With LAK on r2SCAN geometries, we obtain for an In atom (bonded to 6 O; 3.63 Å from the defect) at an O vacancy with one H 3.6 Å away (charge -1; as H on metal; the missing O was bonded to 3 In and 1 Ga; the metals nearest to the vacant site are Zn at 1.5 Å, Ga at 1.6 Å, In at 2.5 Å, Zn at 2.8 Å and Zn at 3.5 Å) in amorphous In-Ga-Zn oxide (In:Ga:Zn = 3:1:2) (remark: such values missed their lab check, which had only other elements; a learned potential made the glass; it may ionize in a larger cell; metals trap two of the electrons, and in HSE06 such forms are almost never as stable as charge +1) a quadrupole coupling C_Q of ¹¹⁵In of -174 MHz.